trigonal Al5As5InSb [P3m1], at 1 GPa | DFT (r2SCAN) | median photon energy hν for optical transitions: 4.559 eV
cubic CaO6Pb2Zr [F-43m] | DFT (r2SCAN) | median photon energy hν for optical transitions: 6.600 eV
Rb2PbCd2Se4 [C2/m] | mBJ | median photon energy hν for optical transitions: 5.237 eV
cubic Cs3FS [Pm-3m], on the lattice of Rb3SF | GW (G₀W₀@r2SCAN) (remark: doubtful: the result may have an error that comes from the set-up or the analysis) | median photon energy hν for optical transitions: 9.734 eV